First-principles data

optB88-vdW gives rhombohedral Ga2NP [R3m] (-2% [1-100] uniaxial strain) an electronic density of states near the Fermi level (within about 0.2 eV) of 0.075 states/eV per atom.
MS-B86bl predicts that ZnGa2STe2Se [P1] has a formation energy of -0.47 eV/atom.
WC predicts that Zn3CdO4 [Pmmm] has an electronic density of states near the Fermi level (within about 0.2 eV) of 0.058 states/eV per atom.
r²SCAN gives Ga4PAs2Sb [Pmm2] (on the lattice of In4PAs2Sb) an average nearest-neighbor distance of 2.615 Å and an average nearest-neighbor distance at the 4-coordinate Ga site of 2.674 Å.
HSE06 gives orthorhombic K3AlP2 (potassium aluminum phosphide) [Ibam] (under biaxial strain of +2.4% in the (001) plane, other dimensions fixed) a computed band gap of 1.39 eV.
r²SCAN gives tetragonal W-Co-Cu compound WCo3Cu2 [P4/mmm] (remark: doubtful: it relaxed to a cell whose proportions differ from the given one's by over 8%) an atomic volume of 12.1 Å3/atom.
r²SCAN gives hexagonal Ba2PdAuP2 (barium palladium gold phosphide) [P-6m2] (under 6 GPa) (remark: doubtful: the average over energy may be far from the value at the Fermi level itself, and can even change the other way) an electronic density of states near the Fermi level (within about 0.2 eV) of 0.191 states/eV per atom.
PBEsol gives MgK2ZnH6 [Fm-3m] a Hill-averaged shear modulus G_H of 33.96 GPa, a modulus of elasticity (Hill average) of 80.44 GPa, an elastic stiffness constant C11 of 72.72 GPa, an elastic stiffness constant C12 of 27.38 GPa, an elastic stiffness constant C44 of 44.52 GPa and a highest Gamma-point phonon wavenumber of the calculated cell of 1362 cm-1.
PET-OMAD-S (machine-learned potential) predicts that trigonal MgLaAuP2 (magnesium lanthanum gold phosphide) [P3m1] has an elastic stiffness constant C44 of 29.97 GPa, a VRH Poisson's ratio of 0.306, a longitudinal wave speed c_L in a polycrystal of 4.407 km/s, a speed of sound (shear waves, polycrystal) of 2.332 km/s and an elastic-constant Debye temperature T_D of 281.0 K.
BEEF-vdW predicts that Hf3Al2B4 [R32] (+0.8% uniaxial strain along [1-100]) has a computed band gap of 0.00 eV.
HSE06 predicts that tetragonal KMg4SbBi2 [P4/mmm] (+2.4% [001] uniaxial strain, lateral dimensions fixed) (remark: without LO-TO splitting) has a highest phonon wavenumber at q = 0 (without LO–TO splitting) of 267 cm-1.
BEEF-vdW predicts that CuInSn2O6 [R3] has a formation energy of -1.39 eV/atom.
MS-B86bl predicts that orthorhombic Nb-Mo compound NbMo3 [Immm] (under 8 GPa) has an atomic volume of 15.6 Å3/atom.
PBEsol gives RbPt2Se3 [R-3m] an atomic volume of 26.6 Å3/atom.
rev-vdW-DF2 predicts that trigonal Mg2Ga2S3Te2 [P-3m1] (remark: without LO-TO splitting) has a highest phonon wavenumber at q = 0 (without LO–TO splitting) of 421 cm-1.
r²SCAN gives ScCoIr2B2 [Cccm] (+2% biaxial strain in the (010) plane) a maximum distance from Sc to its first-shell neighbors of 3.081 Å and a lattice strain perpendicular to the (010) planes of -1.513 %.